Calculated properties

At the r2SCAN+rVV10 and HSE06 level, CuAuF5 (C2/c) shows a wavenumber ν̃ of the most intense IR line of 577 cm^-1, an infrared intensity I$_{IR}$ of the strongest IR-active phonon of 333 km/mol, an infrared intensity sum of 1282 km/mol and a frequency of the highest polar LO mode of 641 cm^-1.
According to DFT (r2SCAN), ScAsO3 (R3m) has a static k value of 9.3.